First-principles data

| Crystal | Space group | Case | Functional | Remark | Result |
|---|---|---|---|---|---|
| GaAuSr | Imm2, #44 | - | Eliashberg theory (on r²SCAN's linear response, with PBEsol's spin-orbit correction) | - | γ (r2SCAN, with SOC correction if any) 5.08 mJ/(mol K²); anisotropic Eliashberg Tc with the r2SCAN functional (incl. SOC correction, if any) 0.4 K; electron-phonon mass enhancement parameter λ at the r2SCAN level, after any spin-orbit coupling correction 0.45; r2SCAN-based isotropic Migdal–Eliashberg critical temperature corrected for spin-orbit interaction where applicable 0.4 K; clean-limit London penetration depth (r2SCAN, with any spin-orbit correction) 67 nm; r2SCAN superconducting coherence length in the clean limit, including any spin-orbit correction 1193 nm |
| Li4BaPd2 | I4/mmm | - | r²SCAN | - | mean atomic volume 18.7 Å3/atom |
| HgCu2SiS4 | I-42m, #121 | - | an independent-particle absorption spectrum (r²SCAN+rVV10, shifted to HSE06's gap) | - | theoretical blueshift of the optical absorption onset from the electronic band gap 0.03 eV; optical anisotropy Δn (589 nm) 0.222; real refractive index (589 nm) 3.01 |
| NiZnF6 | R-3, #148 | - | r²SCAN+rVV10 | - | net magnetization 0.00 μ_B/atom |
| ZnCdHg2S4 | I-42m, #121 | - | Boltzmann equation in r²SCAN | - | wave-like tunneling fraction of the lattice thermal conductivity at 300 K from the Boltzmann transport equation with r2SCAN 11.16 %; max/min LTC anisotropy at 300 K (DFT-r2SCAN + BTE) 1.90; κ_lat along the lowest-conductivity axis (T = 300 K, BTE, r²SCAN) 0.75 W/(m·K); mean relative phonon linewidth at 300 K (BTE, r2SCAN) 3.75 %; average lattice thermal conductivity at 300 K (r2SCAN) 1.2 W/(m·K) |
| strontium samarium oxide (SrSm2O4) | Fd-3m, #227 | - | r²SCAN | - | shear elastic modulus 39 GPa; E-modulus 104 GPa |
| iron(II) pyrophosphate (Fe2P2O7) | P2_1/c, #14 | - | r²SCAN+U | - | ρ 3.81 g/cm³; signed distance to the hull of all other phases (positive above) -18 meV per atom |
| ZnCdSeS | R3m, #160 | (01-18) surface | r²SCAN | - | γ_surf 0.34 J/m^2 |
| ZnMnSnO4 | P4122 | temperature: 300 | r²SCAN+U | without scattering by spins | phonon thermal conductivity κ_ph in the direction where it is highest, from the Boltzmann equation with r2SCAN+U at 300 K 12.26 W/(m·K); average lattice thermal conductivity of the isotopically pure crystal at 300 K (BTE, r2SCAN+U) 12.15 W/(m·K); BTE-calculated LTC along the a axis at 300 K using r2SCAN+U 11.90 W/(m·K); lattice thermal conductivity along the b axis at 300 K (BTE, r2SCAN+U) 11.90 W/(m·K); lattice thermal conductivity along the c axis at 300 K (BTE, r2SCAN+U) 12.26 W/(m·K) |
| Zr3GeO8 | I-42m, #121 | temperature: 300 | PBEsol | - | κ_L in the highest-conductivity direction (BTE, PBEsol, 300 K) 4.64 W/(m·K); average κ_L at 300 K without isotope scattering (PBEsol, phonon BTE) 4.36 W/(m·K); 4ph share of the total scattering rate of heat-carrying phonons in a PBEsol phonon BTE calculation at 300 K 8.3 %; phonon mean free path at 50% cumulative lattice thermal conductivity at 300 K (BTE, PBEsol) 10.6 nm; PBEsol lattice thermal conductivity κ_a at T = 300 K from the Peierls–Boltzmann equation 4.64 W/(m·K); b-axis lattice thermal conductivity κ_lat at 300 K (PBEsol, phonon BTE) 4.64 W/(m·K) |
| CsYCdSe3 | Cmcm | - | Boltzmann equation in r²SCAN+rVV10 | - | wave-like tunneling fraction of the lattice thermal conductivity at 300 K from the Boltzmann transport equation with r2SCAN 7.09 %; lattice thermal conductivity anisotropy κ_max/κ_min at 300 K (dispersion-corrected r2SCAN) 3.04; minimum over directions of the lattice thermal conductivity (LTC) at 300 K using r²SCAN with a dispersion correction 0.69 W/(m·K); mean fractional phonon linewidth ⟨Γ/ω⟩ at T = 300 K from vdW-corrected r²SCAN 2.0 %; orientation-averaged phonon thermal conductivity at 300 K from r²SCAN Boltzmann transport calculations 1.41 W/(m·K) |
| NiTlCsF6 | Imma, #74 | - | r²SCAN+U | - | shear elastic modulus 22 GPa; E-modulus 56 GPa |
| YSbSe3 | P21/m | - | HSE06 | - | theoretical electronic band gap 1.38 eV |
| Au2Se3O10 | Cmc2_1, #36 | - | HSE06 | - | theoretical electronic band gap 2.67 eV |
| ThCr2Si2-type Ir2YSi2 | - | - | r²SCAN, with independent particles | - | extinction coefficient k of the film at 193 nm 1.97; film n at 193 nm 2.02; film thickness required to reach an optical density of 3 at 193 nm 53 nm |
| η2-AlCu | - | (31-2) surface | r²SCAN | - | E_vac − E_F 4.36 eV |